DFT results

1. Ga16Sn7GeO40 [Pmm2], (021) surface: DFT (r2SCAN) specific surface energy 1.03 J m-2
2. Sc3CO2 [C2/c]: DFT (PBEsol) enthalpy of formation -2.44 eV per atom
3. CsRbBa3RhTa3O13 [Cmcm]: r²SCAN+rVV10 enthalpy of formation -2.93 eV per atom
4. LaY2Hf2ON5 [Cmcm]: a learned potential, on a structure that the potential relaxed and DFT didn't V_MLIP (MLIP-relaxed geometry, not DFT-relaxed) 13.69 Å³/atom, MLFF formation energy E_form of the MLFF-optimised structure without DFT re-optimisation -2.107 eV per atom, machine-learned force field energy above the hull of competing phases (MLFF-optimised geometry, not optimised by DFT) 53 meV per atom
5. Cs2TiS3 [Cmcm]: r²SCAN+rVV10 D_calc 3.70 g cm⁻³, energy relative to the most stable decomposition products -78 meV per atom, E_coh per atom 4.28 eV per atom
6. Hg8AlSbSi2Te16 [P-4], (111) surface: r²SCAN+rVV10 specific surface energy 0.36 J m-2
7. Sr2TaO4Cl [Pbcm]: DFT (r2SCAN) enthalpy of formation -3.18 eV per atom
8. AuAsS2 [R-3]: r²SCAN+rVV10 modulus of rigidity (G) 13 GPa, Young's modulus 32 GPa